Relaxed structures from a DFT study of interstitial Mo in MgZnSe2 (P-4m2)

They can include metastable forms and reference structures, such as a clean host or a free molecule. Learned potentials proposed many of the starting structures, and made any amorphous part.

A periodic cell (Mg12MoSe24Zn12, charge +4, net moment 2 μB), relaxed in r2SCAN+rVV10 with forces of up to 0.25 eV/Å left:
49
Lattice="-4.0806 -8.1612 -5.8158 4.0806 -8.1612 5.8158 -8.1612 4.0806 5.8158" pbc="T T T"
Zn -2.064 -10.203 -2.895
Zn -6.513 -6.15 -2.656
Zn -2.024 -6.132 -2.685
Se -2.111 -12.24 -1.562
Se -6.111 -8.21 -1.57
Se -6.029 -4.084 -1.577
Se -2.054 -8.196 -1.517
Se -2.007 -4.059 -1.528
Mg -0.223 -12.07 0.014
Mg -8.088 -8.18 0.021
Mg -4.105 -8.156 -0.011
Mg -7.946 -4.242 0.009
Mg -4.02 -4.144 0.006
Mg -0.01 -4.123 0.036
Mg -0.173 -0.207 -0.025
Mg -0.064 -8.132 0.055
Se 0.081 -14.306 1.458
Se -4.056 -10.193 1.515
Se -4.035 -6.157 1.546
Se -0.007 -6.119 1.543
Se -4.065 -2.055 1.463
Se 0.015 -2.096 1.545
Se -8.216 -2.018 1.455
Se -0.016 -10.162 1.564
Se -8.15 -6.17 1.582
Zn -6.125 -10.205 2.671
Zn -6.068 -5.729 2.658
Zn -2.055 -10.165 2.909
Zn 1.985 -10.198 2.933
Zn -1.991 -6.09 2.938
Zn 2 -6.107 2.905
Zn -2.04 -2.091 2.855
Zn -5.666 -2.049 3.199
Se 2.005 -8.149 4.243
Se -2.014 -8.149 4.264
Se -2.095 -4.064 4.272
Se -6.097 0.002 4.345
Se -6.084 -12.177 4.359
Se -6.151 -8.232 4.36
Se -6.157 -4.071 4.36
Mo -6.115 -10.203 5.814
Mg 0.008 -8.165 5.777
Mg -3.932 -7.938 5.794
Mg -4.057 -4.058 5.833
Mg -0.065 -4.017 5.752
Se -0.014 -6.084 7.273
Se -4.109 -6.051 7.41
Se -4.126 -2.034 7.354
Zn -2.029 -6.503 8.46

A periodic cell (Mg12MoSe24Zn12, charge +2, net moment 2 μB), relaxed in r2SCAN+rVV10 with forces of up to 0.12 eV/Å left:
49
Lattice="-4.0806 -8.1612 -5.8158 4.0806 -8.1612 5.8158 -8.1612 4.0806 5.8158" pbc="T T T"
Zn -6.16 -6.203 -2.928
Zn -2.033 -10.465 -2.813
Zn -2.04 -5.85 -2.841
Se -5.939 -4.087 -1.697
Se -2.084 -8.17 -1.596
Se -2.079 -12.38 -1.47
Se -6.172 -8.151 -1.488
Se -2.009 -3.925 -1.513
Mg -7.858 -4.065 -0.163
Mg -4.151 -8.181 0.024
Mg -4.051 -4.064 0.006
Se -0.052 -10.182 1.421
Se 0.012 -14.393 1.49
Se -4.099 -6.114 1.491
Se -0.079 -6.083 1.469
Se -8.188 -6.016 1.518
Se -8.175 -2.107 1.503
Se -4.093 -2.01 1.491
Se 0.026 -1.925 1.53
Se -4.126 -10.211 1.56
Mo -10.209 -4.062 1.579
Zn -2.042 -10.139 2.852
Zn -6.081 -6.054 2.922
Zn -2.083 -6.107 2.904
Zn -6.074 -2.076 2.92
Zn -2.106 -1.985 2.925
Zn -6.13 -10.149 2.984
Se 1.815 -8.153 4.169
Se -2.037 -4.049 4.239
Se -6.148 -8.099 4.292
Se -2.126 -8.149 4.271
Se -6.087 -4.062 4.312
Se -6.123 -0.03 4.295
Se -6.114 -12.224 4.512
Mg 3.783 -8.171 5.622
Mg -8.155 -8.188 5.812
Mg -4.126 -8.116 5.829
Mg -0.13 -8.116 5.822
Mg -4.03 -4.054 5.822
Mg -0.073 -4.071 5.84
Mg -8.145 -4.037 5.765
Mg -8.123 0.052 5.823
Mg -4.125 -0.009 5.858
Se -4.051 -6.083 7.38
Se -0.044 -6.095 7.377
Se -4.072 -2.041 7.396
Zn -6.178 -6.067 8.584
Zn -6.19 -2.062 8.611
Zn -2.04 -6.135 8.807

A periodic cell (Mg12MoSe24Zn12), relaxed in r2SCAN+rVV10:
49
Lattice="-4.0806 -8.1612 -5.8158 4.0806 -8.1612 5.8158 -8.1612 4.0806 5.8158" pbc="T T T"
Zn -6.115 -6.206 -2.957
Zn -2.011 -10.3 -2.809
Zn -2.053 -6.055 -2.812
Se -5.985 -4.099 -1.666
Se -2.022 -4.037 -1.55
Se -2.054 -12.307 -1.523
Se -6.147 -8.162 -1.492
Se -2.077 -8.188 -1.413
Mg -7.933 -4.077 -0.125
Mg -4.131 -8.171 0.05
Mg -8.174 -8.132 0.044
Mg -4.058 -4.08 -0.005
Se -0.036 -14.408 1.442
Se -0.009 -10.23 1.445
Se -4.083 -6.103 1.533
Se -0.038 -6.076 1.486
Se -8.096 -6.03 1.496
Se -8.125 -2.119 1.484
Se -4.074 -2.035 1.508
Se -0.011 -1.965 1.485
Se -4.118 -10.224 1.566
Mo -10.194 -4.091 1.572
Zn -2.022 -10.177 2.851
Zn -6.101 -6.064 2.937
Zn -2.048 -6.107 2.909
Zn -6.11 -2.085 2.892
Zn -2.032 -1.993 2.895
Zn -6.118 -10.202 3.015
Se 1.896 -8.172 4.162
Se -2.068 -8.164 4.262
Se -6.111 -8.129 4.312
Se -6.082 -4.061 4.342
Se -2.023 -4.059 4.268
Se -6.107 -0.032 4.303
Se -6.103 -12.243 4.456
Mg 3.88 -8.199 5.657
Mg -8.156 -8.237 5.804
Mg -4.073 -8.187 5.835
Mg -0.054 -8.153 5.813
Mg -8.151 -4.059 5.806
Mg -4.026 -4.068 5.837
Mg -0.019 -4.08 5.83
Mg -8.145 0.058 5.803
Se -4.037 -6.122 7.358
Se -0.033 -6.12 7.355
Se -4.049 -2.034 7.383
Zn -6.141 -6.131 8.621
Zn -6.156 -2.042 8.638
Zn -2.031 -6.118 8.819

A periodic cell (Mg12MoSe24Zn12, charge +6), relaxed in r2SCAN+rVV10 with forces of up to 0.21 eV/Å left:
49
Lattice="-4.0806 -8.1612 -5.8158 4.0806 -8.1612 5.8158 -8.1612 4.0806 5.8158" pbc="T T T"
Zn -2.049 -10.215 -2.908
Zn -6.582 -6.173 -2.652
Zn -2.006 -6.135 -2.54
Se -2.129 -12.248 -1.577
Se -6.108 -8.216 -1.597
Se -5.99 -4.109 -1.616
Se -2.061 -8.227 -1.513
Se -1.996 -4.036 -1.526
Mg -0.218 -0.306 -0.062
Mg -0.318 -12.03 0.043
Mg -8.068 -8.172 0.014
Mg -4.129 -8.136 -0.019
Mg -7.843 -4.297 0.015
Mg -4.008 -4.161 0.023
Mg 0.005 -4.141 0.047
Mg -0.073 -8.127 0.07
Se 0.178 -14.349 1.421
Se -4.088 -2.058 1.447
Se -8.269 -1.978 1.387
Se -4.012 -10.185 1.507
Se -0.01 -10.158 1.582
Se -8.133 -6.175 1.606
Se -4.049 -6.17 1.566
Se -0.023 -6.125 1.557
Se 0.023 -2.113 1.564
Zn -6.113 -10.202 2.512
Zn -6.057 -5.639 2.65
Zn -2.067 -2.092 2.832
Zn -2.039 -10.165 2.936
Zn 1.985 -10.191 2.926
Zn -2.005 -6.07 2.935
Zn 1.962 -6.119 2.921
Zn -5.584 -2.058 3.257
Se 1.987 -8.152 4.237
Se -2.012 -8.143 4.253
Se -2.115 -4.051 4.258
Se -6.052 -12.1 4.406
Se -6.194 -8.309 4.407
Se -6.168 -4.059 4.39
Se -6.091 -0.009 4.359
Mg -3.908 -7.801 5.746
Mg -0.092 -4.008 5.73
Mo -6.098 -10.205 5.82
Mg 0.001 -8.16 5.786
Mg -4.055 -4.04 5.838
Se -0.033 -6.066 7.259
Se -4.102 -6.019 7.444
Se -4.157 -2.019 7.375
Zn -2.023 -6.616 8.408

A periodic cell (Mg12MoSe24Zn12, charge +1, net moment 1 μB), relaxed in r2SCAN+rVV10 with forces of up to 0.11 eV/Å left:
49
Lattice="-4.0806 -8.1612 -5.8158 4.0806 -8.1612 5.8158 -8.1612 4.0806 5.8158" pbc="T T T"
Zn -6.155 -6.173 -2.932
Zn -1.986 -10.391 -2.804
Zn -2.09 -5.933 -2.845
Se -5.998 -4.072 -1.657
Se -2.079 -12.352 -1.499
Se -2.088 -8.187 -1.536
Se -6.17 -8.138 -1.496
Se -2.026 -3.979 -1.522
Mg -7.939 -4.089 -0.125
Mg -0.011 -12.281 -0.009
Mg -4.139 -8.153 0.014
Mg -4.072 -4.062 0.002
Se -0.044 -10.2 1.441
Se -0.044 -14.366 1.478
Se -4.127 -10.196 1.548
Se -4.104 -6.102 1.512
Se -0.069 -6.087 1.465
Se -8.152 -6.043 1.52
Se -8.165 -2.102 1.508
Se -4.087 -2.011 1.499
Se 0.038 -1.923 1.518
Mo -10.214 -4.055 1.565
Zn -2.049 -10.147 2.857
Zn -6.102 -6.069 2.935
Zn -2.072 -6.099 2.902
Zn -6.094 -2.077 2.906
Zn -2.066 -1.964 2.9
Zn -6.134 -10.17 2.983
Se 1.856 -8.164 4.174
Se -2.033 -4.036 4.238
Se -6.14 -8.12 4.307
Se -2.108 -8.144 4.272
Se -6.088 -4.061 4.321
Se -6.126 -0.022 4.289
Se -6.119 -12.224 4.455
Mg 3.844 -8.126 5.64
Mg -4.111 -8.148 5.838
Mg -0.099 -8.123 5.816
Mg -8.163 -4.06 5.765
Mg -4.031 -4.057 5.822
Mg -0.057 -4.061 5.831
Mg -4.119 0.012 5.85
Mg -8.134 0.064 5.819
Se -4.055 -6.095 7.368
Se -0.046 -6.094 7.359
Se -4.073 -2.033 7.38
Zn -6.169 -6.098 8.607
Zn -6.183 -2.062 8.619
Zn -2.039 -6.116 8.802

A periodic cell (Mg12MoSe24Zn12, charge +1, net moment 3 μB), relaxed in r2SCAN+rVV10 with forces of up to 0.18 eV/Å left:
49
Lattice="-4.0806 -8.1612 -5.8158 4.0806 -8.1612 5.8158 -8.1612 4.0806 5.8158" pbc="T T T"
Zn -6.148 -6.184 -2.96
Zn -1.999 -5.835 -2.688
Zn -2.015 -10.43 -2.637
Se -6.06 -4.106 -1.643
Se -6.188 -8.122 -1.487
Se -2.025 -12.419 -1.419
Se -2.026 -3.886 -1.412
Se -2.061 -8.211 -1.262
Mg -8.144 -4.064 -0.247
Mg -4.142 -4.05 0.022
Mg -4.204 -8.142 0.088
Mg 0.068 -8.134 0.1
Se 0.018 -14.4 1.509
Se -4.095 -10.218 1.511
Se 0.006 -10.246 1.495
Se -4.13 -6.075 1.543
Se -8.239 -5.977 1.531
Se -0.035 -6.039 1.525
Se -8.171 -2.119 1.464
Se -4.103 -2.002 1.513
Se 0.062 -1.882 1.599
Mo -10.201 -3.998 1.946
Zn -6.171 -10.18 2.802
Zn -2.038 -10.19 2.855
Zn -6.156 -6.051 2.919
Zn -2.077 -6.097 2.905
Zn -6.125 -2.059 2.897
Zn -2.082 -1.958 2.913
Se -6.151 -12.256 4.103
Se -6.167 -8.16 4.203
Se -2.077 -8.168 4.238
Se 1.98 -8.172 4.194
Se -2.035 -4.033 4.238
Se -6.185 0.025 4.225
Se -6.142 -4.048 4.305
Mg -4.137 -8.205 5.73
Mg -0.036 -8.174 5.746
Mg -8.088 -8.228 5.843
Mg -4.064 -4.05 5.767
Mg -0.055 -4.089 5.821
Mg -4.19 0.092 5.791
Mg -8.101 0.113 5.878
Se -4.103 -6.147 7.229
Se -0.001 -6.157 7.279
Se -4.131 -1.983 7.261
Zn -2.066 -6.156 8.591
Zn -6.105 -6.087 8.621
Zn -6.138 -2.075 8.645
Mg -4.119 -4.079 11.421

A periodic cell (Mg12MoSe24Zn12, charge +3, net moment 3 μB), relaxed in r2SCAN+rVV10 with forces of up to 0.15 eV/Å left:
49
Lattice="-4.0806 -8.1612 -5.8158 4.0806 -8.1612 5.8158 -8.1612 4.0806 5.8158" pbc="T T T"
Zn -6.144 -6.199 -2.915
Zn -2.027 -10.476 -2.716
Zn -2.022 -5.827 -2.727
Se -5.883 -4.086 -1.711
Se -2.069 -8.155 -1.619
Se -6.156 -8.142 -1.485
Se -1.995 -3.872 -1.47
Se -2.084 -12.416 -1.436
Mg -7.835 -4.07 -0.248
Mg -4.146 -8.187 0.035
Mg -4.036 -4.057 0.037
Se -0.048 -10.188 1.42
Se 0.104 -14.406 1.51
Se -4.126 -6.119 1.49
Se -0.102 -6.077 1.475
Se -8.253 -6.003 1.513
Mo -10.203 -4.076 1.492
Se -8.251 -2.133 1.504
Se -4.097 -1.999 1.501
Se 0.083 -1.907 1.548
Se -4.111 -10.216 1.562
Zn 1.955 -6.147 2.785
Zn -6.132 -10.116 2.938
Zn -2.03 -10.127 2.852
Zn -6.086 -6.054 2.936
Zn -2.112 -6.118 2.908
Zn -6.071 -2.086 2.931
Zn -2.14 -1.986 2.971
Se 1.789 -8.152 4.163
Se -2.037 -4.055 4.234
Se -2.136 -8.155 4.28
Se -6.167 -8.097 4.275
Se -6.102 -4.064 4.305
Se -6.129 -0.04 4.275
Se -6.11 -12.222 4.487
Mg 3.775 -8.174 5.559
Mg -8.149 -8.183 5.809
Mg -4.148 -8.107 5.806
Mg -0.143 -8.109 5.829
Mg -4.036 -4.053 5.812
Mg -8.135 -4.034 5.785
Mg -8.099 0.047 5.83
Mg -4.131 -0.027 5.83
Mg -0.087 -4.077 5.853
Se -4.05 -6.088 7.367
Se -0.018 -6.097 7.388
Se -4.089 -2.038 7.388
Zn -6.172 -6.058 8.571
Zn -2.039 -6.164 8.774

A periodic cell (Mg12MoSe24Zn12, charge +5, net moment 1 μB), relaxed in r2SCAN+rVV10 with forces of up to 0.26 eV/Å left:
49
Lattice="-4.0806 -8.1612 -5.8158 4.0806 -8.1612 5.8158 -8.1612 4.0806 5.8158" pbc="T T T"
Zn -2.058 -10.216 -2.903
Zn -6.568 -6.16 -2.626
Zn -2.027 -6.132 -2.622
Se -2.128 -12.242 -1.561
Se -6.111 -8.217 -1.581
Se -6.015 -4.092 -1.587
Se -2.061 -8.21 -1.525
Se -2.004 -4.048 -1.539
Mg -0.268 -12.049 0.024
Mg -8.076 -8.179 0.022
Mg -4.118 -8.145 -0.015
Mg -7.907 -4.26 0.016
Mg -4.013 -4.154 0.011
Mg -0.007 -4.138 0.036
Mg -0.203 -0.251 -0.033
Mg -0.07 -8.124 0.056
Se 0.12 -14.32 1.432
Se -8.251 -1.996 1.421
Se -4.035 -10.186 1.518
Se -0.011 -6.124 1.548
Se -4.063 -2.057 1.453
Se 0.025 -2.112 1.543
Se -0.015 -10.155 1.563
Se -8.145 -6.173 1.588
Se -4.035 -6.162 1.552
Zn -6.122 -10.202 2.596
Zn -6.061 -5.675 2.633
Zn -2.039 -2.095 2.843
Zn -2.042 -10.163 2.924
Zn 1.983 -10.191 2.922
Zn -1.992 -6.084 2.938
Zn 1.98 -6.107 2.92
Zn -5.589 -2.059 3.243
Se 1.996 -8.15 4.239
Se -2.01 -8.148 4.264
Se -2.109 -4.059 4.266
Se -6.077 -12.133 4.385
Se -6.167 -8.269 4.381
Se -6.159 -4.071 4.372
Se -6.092 -0.013 4.356
Mg -0.087 -4.011 5.746
Mo -6.113 -10.199 5.815
Mg 0.008 -8.162 5.782
Mg -3.918 -7.872 5.774
Mg -4.055 -4.051 5.84
Se -0.018 -6.075 7.268
Se -4.098 -6.035 7.431
Se -4.143 -2.027 7.37
Zn -2.017 -6.58 8.428

A periodic cell (Mg12MoSe24Zn12, charge -2, net moment 2 μB), relaxed in r2SCAN+rVV10 with forces of up to 0.19 eV/Å left:
49
Lattice="-4.0806 -8.1612 -5.8158 4.0806 -8.1612 5.8158 -8.1612 4.0806 5.8158" pbc="T T T"
Mo -3.357 -8.192 -3.093
Zn -6.302 -5.908 -2.937
Se -6.005 -8.163 -1.691
Se -1.965 -12.2 -1.601
Se -2.042 -4.138 -1.583
Se -6.336 -4.054 -1.429
Se -1.906 -8.193 -0.989
Mg -4.169 -4.121 -0.157
Mg -4.012 -12.188 -0.093
Mg -8 -8.164 -0.079
Mg -4.11 -8.136 0.082
Mg -9.329 -4.088 0.954
Se -0.278 -2.09 1.294
Se -0.365 -14.275 1.354
Se -7.853 -6.188 1.426
Se -4.125 -2.067 1.409
Se -4.081 -10.224 1.517
Se 0.131 -6.054 1.511
Se -4.009 -6.05 1.529
Se -7.959 -1.947 1.462
Se 0.037 -10.293 1.569
Zn -9.958 -6.077 2.817
Zn -1.937 -6.114 2.813
Zn -10.054 -2.091 2.833
Zn -2.137 -2.126 2.788
Zn -6.071 -10.255 2.916
Zn -2.034 -10.314 2.934
Zn -5.993 -6.122 2.939
Zn -6.048 -2.021 2.892
Se 2.022 -8.16 4.166
Se -1.974 -8.149 4.176
Se -2.006 -4.091 4.249
Se -6.094 -12.269 4.257
Se -6.049 -8.191 4.293
Se -6.039 -4.064 4.304
Se -6.015 0.026 4.269
Mg -3.966 -8.152 5.747
Mg -8.133 -0.033 5.691
Mg -8.124 -8.171 5.771
Mg 0.033 -8.157 5.751
Mg -4.001 -4.085 5.814
Mg -7.94 -4.115 5.986
Se -0.118 -6.096 7.22
Se -4.098 -6.131 7.303
Se -4.003 -2.028 7.297
Zn -6.1 -6.185 8.739
Zn -2.068 -6.098 8.678
Zn -6.026 -1.991 8.718
Mg -4.109 -4.078 11.501

A periodic cell (Mg12MoSe24Zn12, charge -1, net moment 1 μB), relaxed in r2SCAN+rVV10 with forces of up to 0.18 eV/Å left:
49
Lattice="-4.0806 -8.1612 -5.8158 4.0806 -8.1612 5.8158 -8.1612 4.0806 5.8158" pbc="T T T"
Mo -3.25 -8.19 -2.975
Zn -6.259 -5.937 -2.941
Se -5.974 -8.178 -1.686
Se -1.969 -12.215 -1.614
Se -2.038 -4.125 -1.596
Se -6.328 -4.08 -1.445
Se -2.023 -8.198 -0.896
Mg -4.174 -4.114 -0.158
Mg -4.021 -12.19 -0.094
Mg -8.012 -8.198 -0.112
Mg -4.235 -8.138 0.222
Mg -9.277 -4.092 0.945
Se -0.187 -2.036 1.347
Se -0.249 -14.328 1.397
Se -7.841 -6.206 1.379
Se -4.109 -2.062 1.409
Se -7.933 -1.943 1.402
Se 0.004 -10.32 1.533
Se 0.092 -6.021 1.481
Se -4.107 -10.264 1.558
Se -4.033 -6.013 1.561
Zn -9.877 -6.12 2.776
Zn -1.951 -6.1 2.83
Zn -2.124 -2.129 2.778
Zn -9.966 -2.045 2.781
Zn -6.099 -10.269 2.942
Zn -2.041 -10.32 2.946
Zn -6.047 -2.023 2.885
Zn -6.019 -6.108 2.957
Se 1.97 -8.158 4.128
Se -1.978 -8.147 4.158
Se -2.011 -4.076 4.247
Se -6.016 0.028 4.244
Se -6.123 -12.275 4.306
Se -6.054 -8.187 4.281
Se -6.082 -4.053 4.305
Mg -3.967 -8.115 5.721
Mg 0.008 -8.15 5.75
Mg -8.118 0.02 5.675
Mg -8.114 -8.212 5.752
Mg -4.018 -4.086 5.801
Mg -7.951 -4.108 6.008
Se -0.08 -6.092 7.231
Se -4.086 -6.121 7.305
Se -4.006 -2.035 7.29
Zn -6.123 -6.185 8.693
Zn -2.048 -6.083 8.679
Zn -6.047 -1.993 8.669
Mg -4.183 -4.084 11.46

A periodic cell (Mg12MoSe24Zn12, charge -1, net moment 3 μB), relaxed in r2SCAN+rVV10 with forces of up to 0.18 eV/Å left:
49
Lattice="-4.0806 -8.1612 -5.8158 4.0806 -8.1612 5.8158 -8.1612 4.0806 5.8158" pbc="T T T"
Mo -3.369 -8.195 -3.106
Zn -6.281 -5.958 -2.935
Se -5.97 -8.168 -1.659
Se -1.988 -12.181 -1.62
Se -2.054 -4.166 -1.613
Se -6.331 -4.091 -1.441
Se -1.923 -8.192 -1.011
Mg -4.169 -4.121 -0.153
Mg -4.021 -12.189 -0.079
Mg -7.991 -8.192 -0.062
Mg -4.106 -8.149 0.162
Mg -9.168 -4.097 0.918
Se -0.246 -2.057 1.239
Se -0.338 -14.307 1.311
Se -7.825 -6.211 1.447
Se -4.094 -2.064 1.411
Se -3.997 -6.037 1.54
Se 0.095 -6.038 1.486
Se -7.916 -1.941 1.463
Se -0.002 -10.303 1.554
Se -4.096 -10.248 1.558
Zn -9.898 -6.06 2.81
Zn -1.938 -6.097 2.842
Zn -9.989 -2.109 2.797
Zn -2.101 -2.094 2.783
Zn -6.005 -2.034 2.909
Zn -2.045 -10.319 2.96
Zn -6.076 -10.247 2.968
Zn -5.959 -6.114 2.968
Se 1.878 -8.155 4.079
Se -2.01 -8.145 4.182
Se -1.994 -4.058 4.239
Se -6.149 -12.26 4.348
Se -6.051 -8.178 4.313
Se -6.038 -4.062 4.323
Se -5.992 0.014 4.279
Mg 3.869 -8.157 5.548
Mg -8.141 -8.156 5.745
Mg -8.134 -0.046 5.651
Mg -3.978 -8.124 5.768
Mg -0.028 -8.145 5.768
Mg -3.986 -4.08 5.819
Mg -7.945 -4.114 5.995
Se -4.075 -6.114 7.334
Se -0.116 -6.087 7.254
Se -3.991 -2.038 7.325
Zn -6.122 -6.215 8.69
Zn -2.056 -6.092 8.732
Zn -6.053 -1.96 8.666

A periodic cell (Mg12MoSe24Zn12, charge +3, net moment 3 μB), relaxed in r2SCAN+rVV10 with forces of up to 0.16 eV/Å left:
49
Lattice="-4.0806 -8.1612 -5.8158 4.0806 -8.1612 5.8158 -8.1612 4.0806 5.8158" pbc="T T T"
Zn -2.082 -6.23 -2.963
Zn -6.019 -6.17 -2.873
Se -6.173 -8.218 -1.568
Se -2.123 -4.019 -1.553
Se -2.019 -12.238 -1.513
Se -2.032 -8.198 -1.525
Se -5.971 -4.013 -1.465
Mg -4.112 -8.247 -0.082
Mg 0.005 -12.287 0.019
Mg -8.162 -4.076 0.046
Mg -0.003 -0.053 0.015
Mg -3.994 -4.439 0.244
Se -4.059 -2.091 1.328
Se -0.011 -14.319 1.509
Se -4.257 -10.234 1.486
Se -8.12 -6.151 1.492
Se 0.001 -6.123 1.473
Se 0.053 -2.077 1.499
Se -8.192 -2.04 1.548
Se 0.017 -10.198 1.615
Se -4.063 -6.405 1.678
Zn -2.302 -10.232 2.735
Zn -1.952 -2.072 2.843
Zn -1.955 -6.15 2.88
Zn -10.145 -6.142 2.872
Zn 1.998 -6.038 2.852
Zn -6.167 -2.085 2.875
Zn -6.228 -10.213 2.99
Zn -6.173 -6.183 2.952
Se -6.093 -4.107 4.246
Se -2.051 -4.109 4.211
Se -6.103 -0.052 4.234
Se -6.124 -12.24 4.344
Mo 0.024 -10.227 4.329
Se -1.883 -8.277 4.334
Se -6.114 -8.183 4.349
Se 1.938 -8.248 4.287
Mg -0.021 -4.061 5.733
Mg -4.058 -8.229 5.807
Mg -8.132 -4.054 5.769
Mg -4.059 -4.035 5.758
Mg -4.105 -0.051 5.83
Mg -8.124 0.01 5.775
Mg 0.048 -7.892 6.101
Se -3.874 -6.12 7.227
Se -4.12 -2.084 7.375
Se 0.067 -5.9 7.5
Zn -5.806 -6.102 8.53
Zn -1.988 -6.109 8.825

A periodic cell (Mg12MoSe24Zn12, charge +2, net moment 2 μB), relaxed in r2SCAN+rVV10 with forces of up to 0.14 eV/Å left:
49
Lattice="-4.0806 -8.1612 -5.8158 4.0806 -8.1612 5.8158 -8.1612 4.0806 5.8158" pbc="T T T"
Se -4.047 -6.354 -4.152
Zn -2.279 -10.217 -2.943
Zn -6.167 -6.173 -2.896
Se -6.101 -4.088 -1.599
Se -2.043 -4.067 -1.592
Se -6.136 -8.179 -1.493
Se -1.911 -12.278 -1.43
Se -1.904 -8.157 -1.449
Mg -8.135 -4.052 -0.057
Mg -4.075 -4.036 -0.068
Mg -4.089 -12.241 0.018
Mg -4.071 -8.206 -0.035
Mg 0.057 -12.562 0.191
Mg 0.033 -7.899 0.214
Se 0.002 -10.235 1.301
Se -3.88 -6.113 1.414
Se -8.178 -2.018 1.446
Se -4.116 -10.195 1.516
Se -4.13 -2.074 1.543
Se -0.107 -2.06 1.526
Se -8.075 -6.108 1.556
Se 0.09 -5.929 1.664
Zn -5.813 -6.1 2.728
Zn -2.064 -10.225 2.818
Zn -6.164 -10.252 2.865
Zn -10.11 -2.037 2.905
Zn -6.19 -1.992 2.856
Zn -1.966 -6.1 2.972
Zn -2.138 -2.049 2.952
Se -2.029 -8.202 4.213
Se -6.228 -8.106 4.233
Mo -8.209 -6.133 4.216
Se -6.118 -12.264 4.271
Se 2.006 -8.241 4.255
Se -6.237 -4.141 4.251
Se -2.058 -4.074 4.319
Se -6.117 0.007 4.279
Mg -4.081 -8.143 5.724
Mg -0.031 -8.208 5.809
Mg -4.117 -4.126 5.788
Mg -8.172 0.031 5.759
Mg -4.094 -0.037 5.827
Se -4.047 -6.152 7.284
Se 0.02 -6.15 7.298
Se -4.094 -2.084 7.306
Zn -6.073 -6.147 8.616
Zn -2.009 -6.129 8.678
Zn -6.009 -2.1 8.777
Mg -4.093 -4.151 11.573

A periodic cell (Mg12MoSe24Zn12, charge +1, net moment 1 μB), relaxed in r2SCAN+rVV10 with forces of up to 0.12 eV/Å left:
49
Lattice="-4.0806 -8.1612 -5.8158 4.0806 -8.1612 5.8158 -8.1612 4.0806 5.8158" pbc="T T T"
Zn -6.236 -6.083 -2.928
Zn -2.153 -6.101 -2.866
Zn -2.057 -10.144 -2.829
Se -2.067 -12.256 -1.587
Se -6.278 -8.154 -1.509
Se -2.106 -8.117 -1.474
Se -6.171 -4.059 -1.538
Se -2.084 -4.073 -1.492
Mg -0.061 -12.264 -0.002
Mg -4.179 -8.181 -0.017
Mg -0.031 -8.138 0.011
Mg -4.136 -4.094 -0.005
Mg -0.018 -4.076 -0.009
Mg -8.205 -4.022 -0.024
Mg -8.16 -7.861 0.218
Se -4.084 -2.001 1.442
Se -4.098 -10.221 1.473
Se -0.026 -10.207 1.494
Se -4.153 -6.133 1.496
Se -0.078 -6.096 1.514
Se 0.054 -2.004 1.496
Se -0.087 -14.287 1.554
Se -8.269 -2.02 1.551
Se -8.137 -5.903 1.701
Zn -6.132 -10.209 2.816
Zn -1.942 -2.064 2.775
Zn -6.291 -1.998 2.835
Zn -2.065 -10.2 2.871
Zn 1.961 -10.219 2.928
Zn -2.134 -6.147 2.863
Zn -6.053 -6.102 3.009
Se 2.021 -8.125 4.215
Mo -4.134 -2.022 4.239
Se -6.167 -12.206 4.261
Se -6.185 -8.202 4.267
Se -2.097 -8.165 4.256
Se -2.162 -4.092 4.284
Se -6.034 -4.068 4.416
Se -6.024 0.04 4.407
Mg -0.031 -8.109 5.737
Mg -0.042 -4.069 5.742
Mg -4.131 -8.19 5.779
Mg 4.029 -8.114 5.782
Mg -4.042 -4.345 5.991
Se -4.105 -2.033 7.136
Se -0.059 -6.097 7.283
Se -4.086 -6.298 7.486
Zn -6.167 -2.024 8.611
Zn -1.99 -6.125 8.768

A periodic cell (Mg12MoSe24Zn12, charge +1, net moment 3 μB), relaxed in r2SCAN+rVV10 with forces of up to 0.17 eV/Å left:
49
Lattice="-4.0806 -8.1612 -5.8158 4.0806 -8.1612 5.8158 -8.1612 4.0806 5.8158" pbc="T T T"
Zn -6.268 -6.103 -2.966
Zn -2.168 -6.13 -2.871
Zn -1.985 -10.173 -2.806
Se -6.293 -8.207 -1.592
Se -6.173 -4.079 -1.583
Se -2.126 -12.208 -1.464
Se -2.092 -8.134 -1.465
Se -2.018 -4.096 -1.53
Mg -4.109 -4.151 -0.111
Mg -0.017 -16.282 -0.023
Mg -4.202 -8.197 -0.032
Mg -0.019 -8.113 0.043
Mg -8.161 -4.115 -0.013
Mg -0.076 -12.239 0.055
Mg -8.157 -8.091 0.239
Se -4.038 -2.038 1.273
Se -8.36 -2.042 1.45
Se 0.187 -2.046 1.435
Se -4.164 -10.179 1.539
Se -0.021 -10.177 1.535
Se -4.156 -6.133 1.467
Se -0.098 -14.3 1.559
Se -0.037 -6.088 1.582
Se -8.111 -6.026 1.657
Zn -1.817 -2.053 2.64
Zn -6.427 -2.046 2.737
Zn -2.086 -10.182 2.865
Zn 1.996 -10.209 2.929
Zn -2.146 -6.122 2.855
Zn -6.118 -10.17 3.019
Zn -6.057 -6.109 2.991
Zn 1.983 -6.084 2.989
Mo -4.178 -2.033 3.89
Se -2.116 -8.14 4.244
Se -2.226 -4.026 4.237
Se -6.121 -12.245 4.319
Se 2.029 -8.159 4.283
Se -6.002 0.009 4.345
Se -6.178 -8.126 4.365
Se -6.043 -4.059 4.389
Mg -0.049 -8.085 5.701
Mg -4.109 -8.113 5.809
Mg -0.14 -4.003 5.787
Mg -8.127 -0.06 5.786
Mg -4.096 -4.101 6.071
Se -0.096 -6.085 7.257
Se -4.073 -6.186 7.452
Se -4.1 -2.006 7.512
Zn -2.006 -6.103 8.764
